Formula; Symmetry; Functional; Result
Pd3InSn2; P21/m; r2SCAN; "ε_2 at 3 eV excluding the intraband (Drude) term 11; ε_2 at 5 eV excluding the intraband (Drude) term 7.3"
SnAlTa6; #200; r2SCAN; "V_zz(Ta) -11.0 ×10²¹ V/m²; (V_xx − V_yy)/V_zz at the Ta site 0.70; magnitude of the Ta quadrupole coupling constant 841 MHz; highest Ta NQR frequency 171 MHz; V_zz(Al) 0.00 ×10²¹ V/m²; V_zz(Sn) 0.00 ×10²¹ V/m²"
Bi4Ti4Hf; #87; r2SCAN; magnetization M 0.51 μB per atom
Rb2K2SI2; I4/mmm; r2SCAN+rVV10; "nearest-neighbour K–S distance 2.92 angstrom; nearest-neighbour Rb–S distance 3.11 angstrom; nearest-neighbour Rb–I distance 3.65 angstrom"